First-principles data

Compound, Symmetry, Case, Functional, Remark, e²qQ/h (⁹¹Zr) [MHz], Local spin population from Voronoi analysis [electrons]
monoclinic zirconium dioxide, "P2_1/c, #14", "defect pair of germanium replacing zirconium and gallium replacing zirconium (GeZr–GaZr), charge 0, spin 1/2, about C1 symmetry, nucleus: Zr with 7 O at 2.09 to 2.25 Å, 3.36 Å from the atom with the most spin", r2SCAN on HSE06 geometries, "a lower, rearranged state exists", -23.7, -0.004